monoclinic Al2 Cu1 Li1 S4 (space group P2_1, no. 4) by r2SCAN, without spin-orbit coupling, over all directions => electron effective mass 0.36 electron masses
orthorhombic Ba1 O5 Sn2 (space group Cmcm, no. 63) by HSE06 => formation energy -1.91 eV per atom
trigonal Br6 Li2 Pa1 (space group P-31m, no. 162) by r2SCAN+rVV10 => bulk modulus 27 GPa
triclinic Al3 Cr1 O12 Si1 V1 (space group P-1, no. 2), Cu_i defect by r2SCAN (remark: may include the filling of a band) => binding energy of one added Cu atom 0.05 eV
CdZn4Te5 (space group P3m1), neutral Cd vacancy, Cd-rich by r2SCAN+rVV10 => formation energy 1.78 eV
monoclinic Co1 K1 O7 P2(010) (space group P2_1/c, no. 14), on: anion by r2SCAN+U => adsorption energy of H on an anion -2.45 eV
BeAl2SiO6 (space group P21/c) by r2SCAN => density 3.64 g/cm³, energy above competing phases 48 meV/atom, cohesive energy 6.39 eV/atom
trigonal Al4 Ga2 O9 (space group P-3c1, no. 165) by HSE06 => formation energy -2.74 eV per atom
BaHfGe2O7 (space group P21/c) by HSE06 => computed band gap 5.71 eV
triclinic In1 Mg11 S4 Se8(01-1) (space group P1, no. 1) by r2SCAN (remark: may be polar) => surface energy 0.71 J/m²
rhombohedral Hf3 N8 Sc5 (space group R-3m, no. 166) by r2SCAN => magnetic moment 0.00 μB per atom
monoclinic Cl5 Rb1 Zr4 (space group P2/c, no. 13) by r2SCAN+rVV10 => volume 24.9 Å³ per atom